Computed values

| Crystal | System | Theory | Remark | Initial-state chemical shift of the O 1s binding energy from its mean in the defect-free film [eV] | Initial-state oxygen 1s core-electron binding energy minus that of the same atom without the defect [eV] |
|---|---|---|---|---|---|
| a-In-Zn-O (cation ratio In:Zn = 1:2) | O atom (bonded to 1 In and 3 Zn; 3.03 Å from the defect) at two interstitial H from a split H2 (charge 0; as one H on metal and a hydroxyl; the metals nearest to either H are Zn at 1.6 Å, Zn at 2.4 Å, Zn at 2.4 Å, Zn at 2.5 Å and In at 2.6 Å) | DFT-r2SCAN | not checked against measurements; a learned potential made the glass; with the core hole its sign may differ | -0.17 | -0.04 |
| amorphous indium gallium zinc oxide with an atomic ratio of In:Ga:Zn = 10:1:1 | O atom (bonded to 3 In; 3.57 Å from the defect) at interstitial H (charge -1; as H on metal; nearest metals In at 1.8 Å, In at 2.8 Å, Zn at 2.9 Å, Ga at 3.2 Å and In at 3.2 Å) | DFT-r2SCAN | not checked against measurements; a learned potential made the glass; usually not the lowest form at this charge; includes a lasting rearrangement of the glass; without the cell's charged background, about 0.2 eV higher per unit of positive charge; with the core hole its sign may differ | -0.11 | 0.31 |